Within HSE06 on r2SCAN+rVV10 geometries, a Pbcn ZrO₂ (010) slab in vacuum (6 cation layers) (Miller indices referred to a 5.0 × 5.6 × 5.2 Å cell, 2 H₂O adsorbed per 26 Å² surface cell on each side) (remark: the same calculation in r2SCAN+rVV10 missed its lab check; the Pbcn crystal isn't quite a minimum; the bare film is only metastable; it may have no barrier to the lower form; only metastable) is found to have an integral adsorption energy per H₂O, starting from the uncovered film (negative for exothermic uptake) of -1.969 eV.
Within one-shot HSE06 on r2SCAN+rVV10 orbitals and geometries, a freestanding (101)-oriented Hf₀.₅Zr₀.₅O₂ thin film 8 cation layers thick, cut from the ferroelectric orthorhombic Pca2_1 phase (c is the polar axis, cation planes alternate between Hf and Zr, per 1×2 cell of 74 Å²: 3 × F⁻ addition on the positive surface, 3 × O-to-F exchange on the negative surface) (remark: not checked against measurements; includes the effect of the field from its faces' net charge; the bare film is only metastable) is found to have an energy of reaction of HF with the clean slab to give surface charges and H₂O, per charge pair (negative if downhill) of -3.119 eV.